{"formula": "zirconium tin selenide ZrSnSe4", "sg": "P2/m", "xc": "optB88-vdW", "D(E) averaged from about 0.2 eV below to about 0.2 eV above E_F [states/eV per atom]": 0.279, "modulus of rigidity (Hill average) [GPa]": 14.82, "isotropic Young's modulus in the Voigt–Reuss–Hill (VRH) scheme [GPa]": 38.57, "VRH Poisson's ratio": 0.301}
{"formula": "TiW7", "sg": "Cmmm", "xc": "DFT (PBEsol)", "D(E) averaged from about 0.2 eV below to about 0.2 eV above E_F [states/eV per atom]": 0.564}
{"formula": "zirconium tungsten nitride ZrWN2", "sg": "P-6m2", "xc": "DFT (PBE)", "D(E) averaged from about 0.2 eV below to about 0.2 eV above E_F [states/eV per atom]": 0.387, "average v_F [10⁵ m/s]": 6.039}
{"formula": "CsCl-type LiAg", "sg": "Pm-3m", "case": "(110) surface, 13.4 Å film", "xc": "DFT (PBE)", "remark": "doubtful", "D(E) averaged from about 0.2 eV below to about 0.2 eV above E_F [states/eV per atom]": 0.320}